First-principles data

According to r²SCAN+rVV10, rearranged bare monoclinic HfO2(001) after adsorption of 2.8 HCl/nm² (surface unit cell of 1.05 nm²) (remark: from a provisional projection) has a mean ICOHP per H-O bond, added H with 1 O neighbors of -9.13 eV and a mean ICOBI per H–O bond, added H with 1 O neighbors of 0.73.